Computed values

Crystal  Space group  Method  Remark  Formation energy [eV per atom]
Cd4SnSTe2Se2  C2/m  AM05  doubtful: it includes the strain energy of another functional's geometry  -0.4